| Compound | Symmetry | Case | Theory | Remark | Result |
|---|---|---|---|---|---|
| Al<sub>4</sub>Cu<sub>3</sub> | #12 | substitutional boron impurity at the aluminum site (next to 5 Al and 7 Cu), site fraction 1/20 | DFT (r2SCAN) | - | density of states within about 0.4 eV of the Fermi energy 0.305 states/eV per atom |
| ZrSSe | P-6m2 | neutral S vacancy, 24-atom cell | DFT (LDA) | - | density of states within about 0.4 eV of the Fermi energy 0.310 states/eV per atom |
| Sn<sub>2</sub>Si<sub>4</sub>C<sub>5</sub>Ge | #156 | - | LAK | - | density of states within about 0.4 eV of the Fermi energy 0.097 states/eV per atom |
| NbTaTi<sub>2</sub>Si<sub>8</sub> | #8 | - | DFT (PBEsol) | - | density of states within about 0.4 eV of the Fermi energy 0.398 states/eV per atom |
| 4H-silver | #194 | - | TPSS | doubtful | density of states within about 0.4 eV of the Fermi energy 0.270 states/eV per atom |
| L12 Pd3Fe | Pm-3m | neutral Fe vacancy, 32-atom cell | DFT (PBEsol) | - | density of states within about 0.4 eV of the Fermi energy 0.952 states/eV per atom; spin polarization around the Fermi energy -35.24 %; maximum site-projected spin moment 3.272 μB |
| TiMoSe4 | P-6m2 | Al substituting for Mo, 1 in 4 | rev-vdW-DF2 | - | density of states within about 0.4 eV of the Fermi energy 0.610 states/eV per atom |
| Co3IrC | Pm-3m | - | DFT (PBE) | - | density of states within about 0.4 eV of the Fermi energy 1.404 states/eV per atom; spin polarization around the Fermi energy -34.60 %; maximum site-projected spin moment 1.317 μB |